## In3Pd12Pt (P4/mmm, #123), neutral missing indium atom (site 2 of 2), 32-atom cell
r²SCAN results
DOS within ~0.4 eV of EF: 1.021 states/eV per atom

## FO4Rb3 (I4/mmm, #139), (100)-oriented surface, 10.1 Å film
HSE results
DOS within ~0.2 eV of EF: 0.468 states/eV per atom

## Cu2PdPt, (110) surface slab, about 8 Å thick, with Mg for the outermost Cu
GGA-PBEsol results
mean distance to the closest neighbouring atom: 2.575 Å
thickness excluding van der Waals radii: 7.109 Å
substituent–host NN distance in the slab: 2.622 Å

## Sc3Si2Zn4 (P31m, #157)
r2SCAN+SOC results
DOS within ~0.4 eV of EF: 0.346 states/eV per atom

## Co2Ge2Tm (I4/mmm, #139), (100)-oriented surface, 3.9 Å film
LDA+U results
spin polarization near EF: 16.22 %
largest local spin magnetic moment μ_spin: 1.046 μB

## Al3GaIr2Mn4Pt2Rh4 (Fmm2, #42)
SevenNet-0 (machine-learned potential) results
volume per atom: 14.1 Å^3/atom

## TiPd3Zn2 (P4/mmm), (110) surface, 8.1 Å film
BEEF-vdW results
net magnetic moment μ: 0.15 μ_B/atom

## La3NiPd2Sn3 (P-62m, #189), (10-10)-oriented surface, 6.6 Å film
r2SCAN+rVV10 results
DOS within ~0.2 eV of EF: 0.736 states/eV per atom

## AlIn2La6 (P-62m, #189), (10-10)-oriented surface, 14.6 Å film
GGA-PBEsol results
work function φ: 2.88 eV

## Cu3NiPt2 (C2/m, #12)
r²SCAN results
DOS within ~0.2 eV of EF: 0.555 states/eV per atom

## TiAgCuAl9 (P4mm), neutral Al vacancy (next to 2 Ag, 8 Al and 2 Cu), 24-atom cell
HSEsol results
DOS within ~0.4 eV of EF: 0.331 states/eV per atom

## AgBiSr (Pnma, #62), (010)-oriented surface, 9.9 Å film
GGA-PBEsol results
work function φ: 3.52 eV